Computed values

BaNi2S3 in Cmcm by DFT (r2SCAN) → net magnetization 0.00 μB/atom
K2MgNpO6 in Fm-3m by DFT (r2SCAN) → net magnetization 0.10 μB/atom
V3W3Al in P-1 by DFT (r2SCAN) → net magnetization 0.00 μB/atom
Sn4NbTa in I4/mcm by DFT (r2SCAN) → net magnetization 0.05 μB/atom
Ba3SrIr2O9 in C2/c by DFT (r2SCAN) → net magnetization 0.00 μB/atom
FeLiSe4O10 in Pnc2 by r2SCAN+U → net magnetization 0.00 μB/atom
Cu4Pd4Ni in I4/mmm by DFT (r2SCAN) → net magnetization 0.00 μB/atom
Ca2NiRh4Sb3 in P-4m2 by DFT (r2SCAN) → net magnetization 0.11 μB/atom